DFT results

r2SCAN predicts that BaSrLaNbO6 (P222) has an effective mass of electrons along the crystallographic b axis of 0.66 m_0, an electron m* (∥ a) of 0.70 m_0 and a c-axis electron effective mass of 14 m_0. r2SCAN+rVV10 predicts that Na2TlBiCl6 (R3) has an in-plane (ab) electron effective mass of 2.8 m_0 and a c-axis electron effective mass of 3.9 m_0. r2SCAN predicts that CsAc(SeO4)2 (P-3) has an in-plane (ab) electron effective mass of 0.59 m_0 and a c-axis electron effective mass of 0.62 m_0. r2SCAN+rVV10 gives C12H8CoCuN8O4 (C2/c) a conduction-band effective mass at 7° from the c axis of 9.7 m_0. r2SCAN+rVV10 predicts that Na3La2CeTe6 (C2/m) has an electron effective mass in a direction tilted 12 degrees from the a axis of 12 m_0, an effective mass of electrons along the crystallographic b axis of 16 m_0 and a me* (12° from c*) of 17 m_0. r2SCAN predicts that CaGaO2Br (C2/m) has an electron effective mass in a direction tilted 4 degrees from the a axis of 0.35 m_0, an effective mass of electrons along the crystallographic b axis of 0.39 m_0 and a me* (4° from c*) of 0.44 m_0. r2SCAN+U+rVV10 predicts that CrO(AsO4) (P21/c) has a conduction-band effective mass at 18° from the c axis of 3.9 m_0, a mn* at 18° to the bc-plane normal of 7.3 m_0 and an effective mass of electrons along the crystallographic b axis of 20 m_0. r2SCAN+U gives GeMoO4 (I4_1md) an in-plane (ab) electron effective mass of 0.73 m_0 and a c-axis electron effective mass of 2.0 m_0. r2SCAN+U gives Ba2Mn(BO3)2 (C2/m) a me* (23° from c*) of 0.63 m_0, an effective mass of electrons along the crystallographic b axis of 1.7 m_0 and an electron effective mass along [10−1] of 1.9 m_0. r2SCAN+rVV10 predicts that C22H42 (P-1) has an electron mass 9° off the [1−10] direction of 1.2 m_0, an electron mass 18° off the [10−1] direction of 3.0 m_0 and an electron mass 26° off the [111] direction of 11 m_0. r2SCAN predicts that LiPSe2 (Cc) has an effective mass of electrons along the crystallographic b axis of 0.19 m_0, a c-axis electron effective mass of 0.68 m_0 and a conduction-band effective mass along the bc-plane normal of 6.0 m_0. r2SCAN gives YP3O9 (Cc) a conduction-band effective mass at 23° from the c axis of 0.56 m_0, a mn* at 23° to the bc-plane normal of 0.57 m_0 and an effective mass of electrons along the crystallographic b axis of 0.57 m_0. r2SCAN+rVV10 gives HfZrSe6 (Pm) an electron effective mass in a direction tilted 3 degrees from the a axis of 0.14 m_0, a me* (3° from c*) of 3.4 m_0 and an effective mass of electrons along the crystallographic b axis of 7.7 m_0. r2SCAN predicts that La3GdCu2O8 (P4mm) has an in-plane (ab) electron effective mass of 0.52 m_0. r2SCAN+rVV10 gives KLiSbCl6 (P-31c) an in-plane (ab) electron effective mass of 2.0 m_0 and a c-axis electron effective mass of 4.2 m_0. r2SCAN+rVV10 predicts that Ac2ONBr (I-4m2) has an in-plane (ab) electron effective mass of 0.30 m_0 and a c-axis electron effective mass of 3.7 m_0.